Calculated properties

Compound	Symmetry	System	Functional	Volume per atom [Å^3/atom]
ScGaN2	Cm	-	PBEsol	12.3
YAgSe2	P-421m, no. 113	-	r2SCAN+D3(BJ)	24.1
Pb5S4Te	R-3m	+2% biaxial strain in the (11-20) plane	HSE06	28.7
Sn2Cd3Se2Te3	R3m, no. 160	-	r2SCAN+rVV10	27.1
RbNaZn2Sb2	P-3m1	-	r2SCAN	29.5
FePTe	P21/c, no. 14	-	MS0	16.4
Co3Ni	Pm-3m, no. 221	-	HSE06	11.1
In2AlN3	Cmc21, no. 36	-	r2SCAN	13.6